formula  theory  Bi-O bond length to the leaving ligand in the reactant [Å]  Σ(Wiberg-Mayer bond orders) to the leaving ligand  reciprocal of the compliance constant of the bond that breaks [N/m]  Σq_Bader over the atoms of the leaving ligand, reactant state [e]  bond snapping energy (electronic, unrelaxed fragments) [kJ/mol]
gas-phase reaction Bi(OH) → Bi + OH  PBE0-D3(BJ)  2.073  0.89  273  -0.58  273